{"formula": "PHCl⁺ + H + 2e⁻ channel in electron ionization of gaseous PH2Cl", "xc": "B2GP-PLYP-D3(BJ)//ωB97X-D3(BJ)", "remark": "not checked against measurements", "0 K thermochemical limit for the reaction [eV]": 12.23}
{"formula": "electron-impact fragmentation of InCl3(CO) gas into the cation InCl2(CO)⁺ and the atomic anion Cl⁻", "xc": "ωB97M-V//ωB97X-D3(BJ)", "remark": "not checked against measurements", "0 K thermochemical limit for the reaction [eV]": 7.87}
{"formula": "reaction ReO2F3(g) + e⁻ → ReO2F2⁻(g) + F(g)", "xc": "ωB97M-V//ωB97X-D3(BJ)", "remark": "not checked against measurements", "0 K thermochemical limit for the reaction [eV]": 1.24}
{"formula": "SiFBr⁺ + I + 2e⁻ channel in electron ionization of gaseous SiFBrI", "xc": "ωB97M-V//ωB97X-D3(BJ)", "remark": "not checked against measurements", "0 K thermochemical limit for the reaction [eV]": 10.98}
{"formula": "the gas-phase ion-pair formation e⁻ + TiF2(OH) → TiF(OH)⁺ + F⁻ + e⁻", "xc": "r2SCAN-D4//ωB97X-D3(BJ)", "remark": "not checked against measurements", "0 K thermochemical limit for the reaction [eV]": 10.48}
{"formula": "the gas-phase dissociative electron attachment e⁻ + Ir(OH)2 → Ir(OH) + OH⁻", "xc": "B2GP-PLYP-D3(BJ)//ωB97X-D3(BJ)", "remark": "not checked against measurements; a ground state's spin is unsure", "0 K thermochemical limit for the reaction [eV]": 2.17}
{"formula": "gas-phase dissociative ionization e⁻ + MoCl4(PMe3) → MoCl4⁺ + PMe3 + 2 e⁻", "xc": "ωB97M-V//ωB97X-D3(BJ)", "remark": "not checked against measurements", "0 K thermochemical limit for the reaction [eV]": 10.41}
{"formula": "CF3⁻ + CF2Cl fragmentation channel in DEA to gaseous C2F5Cl", "case": "parent molecule: chloropentafluoroethane", "xc": "B2GP-PLYP-D3(BJ)//ωB97X-D3(BJ)", "remark": "not checked against measurements", "0 K thermochemical limit for the reaction [eV]": 2.16}